* MoO2(CH3)I adsorbed on Mo(321): r2SCAN+rVV10//rev-vdW-DF2 (remark: the same calculation in rev-vdW-DF2 missed its lab check; some starts fell apart, so it may be short-lived) E_f [Mo(s)/CH4(g)/HI(g)/H2O(g)/H2(g) references] -5.65 eV